First-principles data

## α-cristobalite SiO2(101) with 4.9 Q³ silanols/nm², C atom (in C10H26MoN3O; bonded to 3 H and C; one of 6 alike) of the adsorbed product of the step O-Mo(NtBu)2(NMe2)* + H2O → O-Mo(NtBu)(NHtBu)(NMe2)(OH)* (earlier: Mo(NtBu)2(NMe2)2 binds at O-H and loses NMe2 as HNMe2), adsorbate coverage of 0.61 per nm²
r²SCAN ΔSCF on r²SCAN+rVV10 geometries results
remark: not checked against measurements; the product may have lower forms
core-level C 1s binding-energy shift (relative to C bonded to 3 H and C in gaseous Mo(NtBu)2(NMe2)2): 0.61 eV
initial-state part of the C 1s shift (relative to C bonded to 3 H and C in gaseous Mo(NtBu)2(NMe2)2): 0.96 eV
final-state (screening) part of the C 1s shift (relative to C bonded to 3 H and C in gaseous Mo(NtBu)2(NMe2)2): -0.35 eV